Calculated properties

crystal	system	functional	remark	result
amorphous HfO2 with 6.7 OH per nm²	MoO2Cl2 adsorbed on a full inhibitor layer of 3-hexyne (bound by hexyne + H* → C6H11*; 2.5 per nm²), less one molecule per cell,, 1.19 nm² cell	transition-state theory on optB88-vdW//r²SCAN+rVV10	not checked against measurements; one patch of a glass that a learned potential made; with estimated vibrations	Arrhenius activation energy of molecular desorption (400 °C) 0.99 eV; log10 of the rate constant of molecular desorption in s⁻¹ (250 °C) 8.4; log10 of the rate constant of molecular desorption in s⁻¹ (400 °C) 10.5; log10 of the rate constant of molecular desorption in s⁻¹ (550 °C) 11.9
bare WC(0001) with an outermost W layer	tetrakis(dimethylamido)hafnium adsorbed on a full inhibitor layer of aniline (bound by aniline → C6H6N* + ½ H2; 3.4 per nm²), less one molecule per cell,, A = 0.88 nm² per cell	transition-state theory on r²SCAN+rVV10	not checked against measurements; crowded by its periodic images; the layer has a lower form; with estimated vibrations	Arrhenius activation energy of molecular desorption (250 °C) 1.10 eV; log10 of the prefactor of molecular desorption in s⁻¹ (250 °C) 19.1; log10 of the rate constant of molecular desorption in s⁻¹ (150 °C) 6.0; log10 of the rate constant of molecular desorption in s⁻¹ (250 °C) 8.5; log10 of the rate constant of molecular desorption in s⁻¹ (350 °C) 10.2